Calculated properties

[DFT (r2SCAN)] Ba4Nb2O9 [P321]: G = 34 GPa, elastic modulus = 90 GPa
[r2SCAN+rVV10] HgIn6Te4 [P-1]: G = 12 GPa, elastic modulus = 32 GPa
[DFT-PBEsol] BaLaBi [I4/mmm]: G = 14 GPa, elastic modulus = 37 GPa
[r2SCAN+rVV10] In2SbSe [P4/mmm]: G = 33 GPa, elastic modulus = 84 GPa
[DFT (r2SCAN)] SrMnTeO6 [P312]: G = 54 GPa, elastic modulus = 138 GPa
[r2SCAN+rVV10] Rb2PdF6 [Fm-3m]: G = 11 GPa, elastic modulus = 29 GPa
[DFT (r2SCAN)] cubic antiperovskite Mn3InN: G = 63 GPa, elastic modulus = 156 GPa
[DFT (r2SCAN)] ordered Hf0.8Zr0.2N [I4/m]: G = 161 GPa, elastic modulus = 405 GPa
[r2SCAN+rVV10] Ti3NbAl2 [P-3m1]: G = 69 GPa, elastic modulus = 176 GPa
[r2SCAN+rVV10] HfAsH [P-6m2]: G = 115 GPa, elastic modulus = 274 GPa
[DFT (r2SCAN)] Ti2NbBi [P4/mmm]: G = 62 GPa, elastic modulus = 161 GPa
[DFT (r2SCAN)] ScIrSi [Pnma]: G = 98 GPa, elastic modulus = 249 GPa